Simulation summary

formula	system	method	remark	ν̃_harm [cm-1]
α-cristobalite SiO2(101) with 4.9 single silanols per nm²	band of the antisymmetric Ru-C stretch of CH bonded to two C and Ru (mixed with the skeletal bend at CH bonded to two C and Ru; one mode per cell) at the reacting site before the step O-Ru(C5H5)* + H2O + H2O → O-Ru(OH)* + CpH + H2O (earlier: RuCp2 binds at O-H and loses Cp as CpH), 1.6 nm² cell	rev-vdW-DF2	such values missed their lab check in r2SCAN+rVV10	466